DFT results

* LiLa2Pt4Si3 (P-4m2, tetragonal): r²SCAN PDOS(EF) of lanthanum 5d orbitals per eV per atom of La 0.61, PDOS(EF) of lanthanum 4f orbitals per eV per atom of La 0.072, PDOS(EF) of platinum 5d orbitals per eV per atom of Pt 0.30, PDOS(EF) of silicon 3p orbitals per eV per atom of Si 0.37
* TaNb6Ir (Pm-3, cubic): r²SCAN PDOS(EF) of tantalum 5d orbitals per eV per atom of Ta 1.35, PDOS(EF) of niobium 4d orbitals per eV per atom of Nb 0.90, PDOS(EF) of iridium 5d orbitals per eV per atom of Ir 0.31